Calculated properties

| crystal | system | theory | shortest O–H distance between the molecule and an inhibitor (O in the molecule, H in the inhibitor) [Å] | height of the precursor Mo atom above the topmost heavy atom of the undisturbed layer [Å] | Bader net charge of the adsorbate [e] |
|---|---|---|---|---|---|
| clean W(110) | Mo(CO)6 adsorbed on a full inhibitor layer of 1,3-dimethylimidazol-2-ylidene (bound by IMe → C5H7N2* + ½ H2; 3.4 per nm²), 1.48 nm² surface unit cell | r²SCAN+rVV10 | 2.38 | 2.3 | -0.29 |